Computed values

[HSE06] MgAs2 (I4122): calculated bandgap = 1.5 eV